Compound & Space group & experiment & Method & Result \\
\hline
As6K2Si7 & C2/m & - & r2SCAN+rVV10 & density 3.11 g/cm³; signed distance to the hull of all other phases (positive above) 36 meV atom⁻¹; cohesive energy Ec 3.86 eV/atom \\
InSe (indium(II) selenide) & C2/m & InSe (rhombohedral, R3m): formation enthalpy = -118 kJ/mol, or -0.6115 eV/atom (298 K) & r2SCAN+rVV10 & formation energy -0.63 eV/atom \\